Simulation summary

At the PBEsol level, LaThN₂I (P2₁/m, monoclinic) (at p = 3 GPa) (remark: without LO-TO splitting) shows a highest-frequency Γ mode without LO–TO splitting of 607 cm^-1.
At the r2SCAN level, BaPtWO6 (P312) (remark: without LO-TO splitting) shows a highest-frequency Γ mode without LO–TO splitting of 762 cm^-1.
At the PET-OMAD-S (machine-learned potential) level, MoC (Cmcm) (at 8 GPa) (remark: without LO-TO splitting) shows a highest-frequency Γ mode without LO–TO splitting of 579 cm^-1.
At the r2SCAN level, Rb₂Ag₂SeTe (P6̄m2, hexagonal) ((101̄0) biaxial strain, ε = -3%) (remark: without LO-TO splitting) shows a highest-frequency Γ mode without LO–TO splitting of 164 cm^-1.